Calculated properties

Within r2SCAN+rVV10 shifted to the HSE06 gap, Tc3Se4Cl in P-1 is found to have a calculated energy difference ΔE (absorption onset minus band gap) of 0.04 eV, a direct optical absorption onset E_onset at 10 μm⁻¹ of 1.48 eV, an optical absorption coefficient for vertical transitions at a wavelength of 589 nm of 22 per μm and a theoretical maximum power conversion efficiency of a 0.5 μm thick solar cell from direct absorption of 31.7 %.
Pd3Ca2Ge4Si in P-4m2 was studied in r²SCAN, where its ε″ (interband, 3 eV) equals 12 and its ε″ (interband, 5 eV) equals 7.6.
Within r2SCAN+rVV10, C8H12Ag2FeN4O2S2 in P21/c is found to have a mean Bader atomic volume of silver of 27.7 Å³, a mean Bader atomic volume of iron of 7.8 Å³, a mean Bader atomic volume of carbon of 12.0 Å³, a mean Bader atomic volume of oxygen of 14.4 Å³, a mean Bader atomic volume of nitrogen of 16.7 Å³ and a mean Bader atomic volume of hydrogen of 5.8 Å³.
Within r2SCAN+rVV10, C16H10F4O2S2 in C2/c is found to have a volume of 10.9 Å3/atom.